Simulation summary

half-Heusler FeSbTa, +0.5% (001) biaxial strain by DFT (LDA) (remark: doubtful) -> effective mass of electrons 0.33 m_0
orthorhombic HfO$_9$Pb$_2$Sr$_3$ [Cmmm] by DFT-PBEsol -> effective mass of electrons 0.21 m_0